Computed values

We ran HSE06 on Se incorporated on the O sublattice (SeO) in B-niobium(V) oxide in C2/c (occupying 8f with 2 Nb neighbours at an average 1.94 Å) and found that its distance from the Se atom to its nearest neighbour, O (charge +6) is 1.64 Å, its displacement of the Se atom from the lattice site (charge +6) is 1.47 Å, its distance from the Se atom to its nearest neighbour, O (charge +4) is 1.72 Å, its displacement of the Se atom from the lattice site (charge +4) is 1.35 Å, its distance from the Se atom to its nearest neighbour, O (charge +2) is 1.82 Å and its displacement of the Se atom from the lattice site (charge +2) is 0.77 Å.